RPBE//rev-vdW-DF2 predicts that the reaction Rh(acac)(CO)2(g) + 3 N2H4(g) → Rh(s) + 4 CO(g) + 7/2 H2(g) + 3 N2(g) + 3 CH4(g) (acac: acetylacetonate) (remark: this method missed its lab check, putting depositions too far uphill) has an electronic reaction energy of -0.74 eV, a reaction free energy with each gas at 1 bar (200 °C) of -8.36 eV, a reaction free energy with each gas at 1 bar (300 °C) of -9.64 eV and a reaction free energy with each gas at 1 bar (400 °C) of -10.94 eV.

optB88-vdW//rev-vdW-DF2 gives the reaction 5 Al(N(CH3)2)3(g) + Ti(N(CH3)2)2Cl2(g) → Al3Ti(s) + 2 AlCl(g) + 17 CH3NCH2(g) + 17/2 H2(g) (remark: this method missed its lab check, putting depositions too far uphill) an electronic reaction energy of 27.73 eV, a reaction free energy with each gas at 1 bar (200 °C) of 9.35 eV, a reaction free energy with each gas at 1 bar (300 °C) of 6.16 eV and a reaction free energy with each gas at 1 bar (400 °C) of 2.96 eV.

RPBE//rev-vdW-DF2 gives the reaction 3 Mo(N(CH3)2)4(g) + 1/2 Si2Cl6(g) → Mo3Si(s) + 12 CH3NCH2(g) + 9/2 H2(g) + 3 HCl(g) (remark: this method missed its lab check, putting depositions too far uphill) an electronic reaction energy of 7.79 eV, a reaction free energy with each gas at 1 bar (200 °C) of -5.47 eV, a reaction free energy with each gas at 1 bar (300 °C) of -7.81 eV and a reaction free energy with each gas at 1 bar (400 °C) of -10.15 eV.

RPBE//rev-vdW-DF2 gives the reaction Ti(N(CH3)2)2Cl2(g) + 1/2 [AlCl3]2(g) + 3/2 H2(g) → TiAl(s) + 2 CH3NCH2(g) + 5 HCl(g) (remark: this method missed its lab check, putting depositions too far uphill) an electronic reaction energy of 8.14 eV, a reaction free energy with each gas at 1 bar (200 °C) of 5.09 eV, a reaction free energy with each gas at 1 bar (300 °C) of 4.53 eV and a reaction free energy with each gas at 1 bar (400 °C) of 3.97 eV.

optB88-vdW//rev-vdW-DF2 predicts that the reaction Ni(CH2CHCH2)Cp(g) + SiH4(g) → NiSi(s) + 8/5 CpH(g) + 11/5 H2(g) (remark: this method missed its lab check, putting depositions too far uphill) has an electronic reaction energy of -1.28 eV, a reaction free energy with each gas at 1 bar (200 °C) of -2.37 eV, a reaction free energy with each gas at 1 bar (300 °C) of -2.57 eV and a reaction free energy with each gas at 1 bar (400 °C) of -2.78 eV.

optB88-vdW//rev-vdW-DF2 predicts that the reaction CoCp(CO)2(g) + AlI3(g) + 5/2 H2(g) → CoAl(s) + CH3CHCH2(g) + C2H4(g) + 2 CO(g) + 3/2 I2(g) (remark: this method missed its lab check, putting depositions too far uphill) has an electronic reaction energy of 2.48 eV, a reaction free energy with each gas at 1 bar (200 °C) of 1.82 eV, a reaction free energy with each gas at 1 bar (300 °C) of 1.63 eV and a reaction free energy with each gas at 1 bar (400 °C) of 1.45 eV.

r²SCAN+rVV10//rev-vdW-DF2 gives the reaction MoO2(acac)2(g) + 7/4 BH3(g) → Mo(s) + 7/4 BH2OC(CH3)(CHC(CH3)(O))(g) + 5/4 CO2(g) + 7/4 H2(g) (acac: acetylacetonate) (remark: this method missed its lab check, putting depositions too far uphill) an electronic reaction energy of -1.42 eV, a reaction free energy with each gas at 1 bar (200 °C) of -2.69 eV, a reaction free energy with each gas at 1 bar (300 °C) of -2.92 eV and a reaction free energy with each gas at 1 bar (400 °C) of -3.16 eV.

optB88-vdW//rev-vdW-DF2 gives the reaction 3/2 [RhCl(CO)2]2(g) + 11/6 Si3H8(g) → Rh3Si4(s) + 3/2 SiCl2(g) + 6 CO(g) + 22/3 H2(g) (remark: this method missed its lab check, putting depositions too far uphill) an electronic reaction energy of -0.88 eV, a reaction free energy with each gas at 1 bar (200 °C) of -8.15 eV, a reaction free energy with each gas at 1 bar (300 °C) of -9.51 eV and a reaction free energy with each gas at 1 bar (400 °C) of -10.87 eV.

r²SCAN+rVV10//rev-vdW-DF2 predicts that the reaction Ni(CH2CHCH2)Cp(g) + 2 SiH3N(CH3)2(g) → NiSi2(s) + 2 CH3NCH2(g) + 4 C2H2(g) + 5 H2(g) (remark: this method missed its lab check, putting depositions too far uphill) has an electronic reaction energy of 10.57 eV, a reaction free energy with each gas at 1 bar (200 °C) of 4.34 eV, a reaction free energy with each gas at 1 bar (300 °C) of 3.24 eV and a reaction free energy with each gas at 1 bar (400 °C) of 2.13 eV.

RPBE//rev-vdW-DF2 gives the reaction Ru(acac)2(CO)2(g) + 6 HCOOH(g) → Ru(s) + 18 CO(g) + 13 H2(g) (acac: acetylacetonate) (remark: this method missed its lab check, putting depositions too far uphill) an electronic reaction energy of 19.65 eV, a reaction free energy with each gas at 1 bar (200 °C) of -0.09 eV, a reaction free energy with each gas at 1 bar (300 °C) of -3.44 eV and a reaction free energy with each gas at 1 bar (400 °C) of -6.81 eV.

RPBE//rev-vdW-DF2 gives the reaction Ta(CH3O)5(g) + 2 SiH2Cl2(g) → TaSi2(s) + 5 CO(g) + 15/2 H2(g) + 4 HCl(g) (remark: this method missed its lab check, putting depositions too far uphill) an electronic reaction energy of 11.83 eV, a reaction free energy with each gas at 1 bar (200 °C) of 1.67 eV, a reaction free energy with each gas at 1 bar (300 °C) of -0.05 eV and a reaction free energy with each gas at 1 bar (400 °C) of -1.77 eV.

optB88-vdW//rev-vdW-DF2 gives the reaction Ir(cod)Cp(g) + 13 NH3(g) → Ir(s) + 13 HCN(g) + 43/2 H2(g) (cod: 1,5-cyclooctadiene) (remark: this method missed its lab check, putting depositions too far uphill) an electronic reaction energy of 25.93 eV, a reaction free energy with each gas at 1 bar (200 °C) of 7.56 eV, a reaction free energy with each gas at 1 bar (300 °C) of 4.77 eV and a reaction free energy with each gas at 1 bar (400 °C) of 1.93 eV.